Calculated properties

According to r2SCAN with HSE06 band edges, a Zn interstitial (Zn_i) in alpha-Ga2O3 (optimal growth conditions for doping, Zn at -0.41 eV on a chemical-potential scale where the pure element is 0) (remark: a lower state may be missing; not checked against measurements) has a formation energy E_f of the defect with charge +2 for a Fermi level at the top of the valence band of -3.60 eV and a formation energy for EF in the middle of the band gap of 1.04 eV. According to LDA, wurtzite AlN with La on 4.17% of the cation sites (stress-free, one quasi-random Al46La2N48 cell) has a longitudinal sound velocity v33^D of 10.23 km s⁻¹. According to PBEsol ΔSCF on r2SCAN+rVV10 geometries, a C atom (in C10H26HfN3; bonded to 2 H, N and C; one of 5 alike) of the adsorbed product of the step O-Hf(NEt2)3* → O-Hf(NHEt)(NEt2)2* + CH2=CH2 (earlier: Hf(NEt2)4 binds at O-H and loses NEt2 as HNEt2) on α-cristobalite SiO2(101) with 4.9 single silanols per nm² (coverage 0.61 per nm²) (remark: its lab check passed, but had no case like this; the product may have lower forms) has a binding energy Eb of the carbon 1s level with respect to the vacuum level of the surface without adsorbates (calibrated to one measured line) of 290.75 eV. At the RPBE level, Au2InGa2 [P63/mmc] (remark: not checked against measurements) shows a squared Drude plasma frequency (ħω_p)² along a of 44.0 eV² and a squared Drude plasma frequency (ħω_p)² along c of 26.1 eV².